DFT results

Compound & Space group & Case & Theory & Remark & Result \\
\hline
a-InGaZnO$_4$ obtained at a quenching rate of 270 K ps⁻¹ & - & Zn atom (bonded to 3 O; 2.72 Å from the defect) at interstitial H (charge +1; as a hydroxyl; nearest metals Ga at 2.3 Å, Zn at 2.5 Å, Zn at 2.7 Å, In at 2.8 Å and In at 3.5 Å) & DFT (r2SCAN) & such values missed their lab check; a learned potential made the glass; includes a lasting rearrangement of the glass & QCC C_Q for Zn-67 48.8 MHz; η$_Q$ 0.37 \\
gas-phase SiH$_2$(CF$_3$) fragmentation yielding SiH$_2$ and CF$_3$ & - & - & r2SCAN-D4//ωB97X-D3(BJ) & not checked against measurements & bond dissociation energy D_0 2.76 eV \\
5-atom Pt cluster on bare β-Mo$_2$N(001) & - & most stable configuration found, no reaction with the surface & DFT-PBEsol & the same calculation in r2SCAN+rVV10 missed its lab check; rests on an intact structure that is metastable against reacting with the surface & fragmentation energy into adsorbed clusters of 3 and 2 atoms 2.21 eV \\
Rh$_2$Si & Pnma & missing rhodium atom ($\mathrm{v_{Rh}}$), 4c rhodium site, first neighbor a silicon atom 2.47 Å away & RPBE + dilute-defect thermodynamics & not checked against measurements & E$_f$,eff (low T, stoichiometric composition) 1.34 eV \\
ligand substitution [Cu(H$_2$O)$_6$]²⁺ + C$_4$H$_4$O$_5$²⁻ ⇄ [Cu(C$_4$H$_4$O$_5$)(H$_2$O)$_5$]⁰ + H$_2$O in aqueous medium & - & ligand, in any protonation state: L-malate & ωB97M-V/SMD//B3LYP-D4 with 12 explicit outer waters & this method missed its lab check; the method's mean absolute error on like measurements is 1.8 log units & log10 K$_{assoc}$ at T = 25 °C 8.4; standard free energy of reaction (ΔG°_r, 25 °C) -48.1 kJ/mol \\
the gas-phase ion-pair formation e⁻ + GeCl3(StBu) → GeCl3⁻ + StBu⁺ (rearranged) + e⁻ & - & - & r2SCAN-D4//ωB97X-D3(BJ) & not checked against measurements & E$_{th}$ (thermochemical, 0 K) 5.45 eV \\
gaseous CH2NCH2 & - & - & ωB97M-V//ωB97X-D3(BJ) & not checked against measurements & adiabatic electron affinity (AEA) 0.57 eV \\
gaseous Ga(AsH3) & - & name: (arsine)gallium & PBE0-D3(BJ)//ωB97X-D3(BJ) & not checked against measurements & vertical ionisation energy (VIE) 5.54 eV; adiabatic ionization energy 5.45 eV; EA_vert 0.34 eV; adiabatic electron affinity (AEA) 0.49 eV; vertical detachment energy of the anion 0.51 eV \\
a single Mo adatom on diamond(111), with one H on each top C atom & - & - & r2SCAN+rVV10 & the adatom is metastable, as it's lower once it enters or rearranges the surface; it has partly or wholly broken a bond of the surface & nearest H neighbor distance at the minimum-energy binding site 1.73 Å; perpendicular height over the clean surface's highest atom, in the most favorable site 1.04 Å; Bader charge at the lowest-energy site 0.78 e; magnitude of the Hirshfeld atomic spin population N↑ − N↓ of the adatom at the minimum-energy site 3.70 μB \\
reaction H$_2$O* + Br* → HBr* + OH* on Si-terminated Mo$_3$Si(110) & - & - & optB88-vdW//rev-vdW-DF2 & the same calculation in rev-vdW-DF2 missed its lab check & transition-state energy relative to the separately adsorbed reactants 0.72 eV \\
beta-SiC & - & potassium-on-carbon substitution ($\mathrm{K_{C}}$), q = +3, without phonon-carrier scattering & HSE06 (partly with r2SCAN force constants) + T-matrix and Boltzmann transport & the same calculation in r2SCAN missed its lab check on dopants that give free carriers; the defect's scattering is probably a little low; may not be converged in the phonon mesh; rough, as it's largely extrapolated to long waves; from a small supercell, whose images affect the defect strongly & κ$_L$ at room temperature with 1 × 10²¹ defects/cm³ 71.5 W/m-K \\
gaseous MnO2Cl⁻ & - & quartet, anion of: chlorodioxomanganese & ωB97X-D3(BJ) & a ground state's spin is unsure & zero-point vibrational energy (ZPVE) 0.184 eV \\